Q: What does r2SCAN ΔSCF give for a vacancy of Sc in cubic Sc2O3 (Ia-3) (charge -3, on the Sc site with 6 O at 2.12 Å, atom: Sc with 6 O at 1.99 to 2.23 Å, 3.2 Å from the defect) (remark: such values missed their lab check, which had only other elements)?
A: The core-level Sc 2p binding-energy shift (relative to the same site in the perfect crystal) is -0.98 eV, the core-level Sc 2p binding-energy shift (relative to the mean over Sc's sites in the perfect crystal) is -1.01 eV, the initial-state part of the Sc 2p shift (relative to the same site in the perfect crystal) is -0.97 eV and the final-state (screening) part of the Sc 2p shift (relative to the same site in the perfect crystal) is -0.01 eV.